crystal; space group; functional; result
Zn3PtIr2Y2La; Amm2; r2SCAN meta-GGA; "elastic constant (C44) 34.9 GPa; elastic constant (C55) 54.4 GPa; elastic constant (C66) 46.3 GPa"
PtPd4Ti; Cmmm; r2SCAN meta-GGA; "elastic constant (C44) 98.6 GPa; elastic constant (C55) 104 GPa; elastic constant (C66) 109 GPa"
manganese(II) orthosilicate olivine; -; r2SCAN+U; "elastic constant (C11) 164 GPa; elastic constant (C12) 92.4 GPa; elastic constant (C13) 86.4 GPa; elastic constant (C22) 211 GPa; elastic constant (C23) 96.2 GPa; elastic constant (C33) 254 GPa"
PbTiO3 (PTO); P2_1/m; r2SCAN+rVV10; elastic constant (C46) -3.0 GPa
Ni5GaB; P4/mmm; r2SCAN meta-GGA; "elastic constant (C11) 293 GPa; elastic constant (C12) 211 GPa; elastic constant (C13) 156 GPa; elastic constant (C33) 334 GPa; elastic constant (C44) 74.9 GPa; elastic constant (C66) 163 GPa"
Cu2VSe4; P-42m; r2SCAN+rVV10; "elastic constant (C11) 79.0 GPa; elastic constant (C12) 13.6 GPa; elastic constant (C13) 14.3 GPa; elastic constant (C33) 28.4 GPa; elastic constant (C44) 5.6 GPa; elastic constant (C66) 15.5 GPa"
Ba8PdPt3; R-3m; r2SCAN+rVV10; "elastic constant (C11) 34.8 GPa; elastic constant (C12) 13.2 GPa; elastic constant (C13) 9.0 GPa; elastic constant (C33) 15.2 GPa; elastic constant (C44) 4.0 GPa; elastic constant (C14) 1.5 GPa"
Pt4Ni2TaSc; Pmm2; r2SCAN meta-GGA; "elastic constant (C44) 71.0 GPa; elastic constant (C55) 70.2 GPa; elastic constant (C66) 74.5 GPa"
Au2NiLa2; C2/m; r2SCAN meta-GGA; "elastic constant (C11) 99.1 GPa; elastic constant (C12) 61.8 GPa; elastic constant (C13) 65.2 GPa; elastic constant (C22) 103 GPa; elastic constant (C23) 63.9 GPa; elastic constant (C33) 103 GPa"
Fe3(SO4)4·2H2O; P2_1/c; r2SCAN+U; "elastic constant (C44) 40.8 GPa; elastic constant (C55) 47.8 GPa; elastic constant (C66) 36.6 GPa; elastic constant (C15) 8.7 GPa; elastic constant (C25) 6.2 GPa; elastic constant (C35) 6.3 GPa"
In3YLa5; P6_3/mcm; r2SCAN meta-GGA; "elastic constant (C11) 59.2 GPa; elastic constant (C12) 36.6 GPa; elastic constant (C13) 18.4 GPa; elastic constant (C33) 83.4 GPa; elastic constant (C44) 21.6 GPa"
GeSb4Te4; P-3m1; r2SCAN+rVV10; "elastic constant (C11) 88.6 GPa; elastic constant (C12) 21.9 GPa; elastic constant (C13) 24.8 GPa; elastic constant (C33) 37.8 GPa; elastic constant (C44) 34.2 GPa; elastic constant (C14) 17.7 GPa"
Sr2Zn3In; Cm; r2SCAN meta-GGA; elastic constant (C46) 4.3 GPa
Mg5Y3; Cmmm; r2SCAN meta-GGA; "elastic constant (C44) 15.6 GPa; elastic constant (C55) 46.9 GPa; elastic constant (C66) 45.6 GPa"
ZrHfS4; C2/m; r2SCAN+rVV10; elastic constant (C46) -8.0 GPa
Zn3CdO4; Pmn2_1; r2SCAN meta-GGA; "elastic constant (C44) 31.0 GPa; elastic constant (C55) 31.6 GPa; elastic constant (C66) 31.1 GPa"
TiLiSi2O6 pyroxene; -; r2SCAN+U; "elastic constant (C11) 173 GPa; elastic constant (C12) 96.4 GPa; elastic constant (C13) 62.2 GPa; elastic constant (C22) 186 GPa; elastic constant (C23) 76.3 GPa; elastic constant (C33) 298 GPa"
AuLa4AsS2; P2/m; r2SCAN+rVV10; "elastic constant (C11) 114 GPa; elastic constant (C12) 52.1 GPa; elastic constant (C13) 64.6 GPa; elastic constant (C22) 114 GPa; elastic constant (C23) 58.0 GPa; elastic constant (C33) 101 GPa"
Hf2V3P2; C2/m; r2SCAN meta-GGA; elastic constant (C46) 4.1 GPa
Pd2Ba5Sb; I4/mcm; r2SCAN meta-GGA; "elastic constant (C11) 42.0 GPa; elastic constant (C12) 21.1 GPa; elastic constant (C13) 17.3 GPa; elastic constant (C33) 34.0 GPa; elastic constant (C44) 10.9 GPa; elastic constant (C66) 8.7 GPa"
Sc(OH)Br2·5H2O; P-1; r2SCAN+rVV10; "elastic constant (C44) 13.4 GPa; elastic constant (C55) 11.5 GPa; elastic constant (C66) 6.9 GPa; elastic constant (C14) 0.9 GPa; elastic constant (C15) -3.9 GPa; elastic constant (C16) -4.0 GPa"
cubic Laves phase Ir2Eu; -; r2SCAN meta-GGA; "elastic constant (C11) 260 GPa; elastic constant (C12) 145 GPa; elastic constant (C44) 76.3 GPa"
ZnCd5O6; C2/m; r2SCAN meta-GGA; "elastic constant (C44) 52.8 GPa; elastic constant (C55) 54.7 GPa; elastic constant (C66) 54.3 GPa; elastic constant (C15) 0.9 GPa; elastic constant (C25) -3.9 GPa; elastic constant (C35) -2.8 GPa"
hexagonal potassium bismuthide; P6_3/mmc; r2SCAN+rVV10; "elastic constant (C11) 25.4 GPa; elastic constant (C12) 10.4 GPa; elastic constant (C13) 3.4 GPa; elastic constant (C33) 27.8 GPa; elastic constant (C44) 4.8 GPa"